Task: estimate the WC result for YZrCo6B4 (P6/mmm) (remark: doubtful: it includes the strain energy of another functional's geometry).
Answer: formation enthalpy -0.60 eV atom⁻¹

Q: What does optB88-vdW give for a free-standing 2D crystal of ordered Hf0.5Zr0.5S2 (P2/m) (layer count 1)?
A: The electron affinity (EA) is 5.36 eV.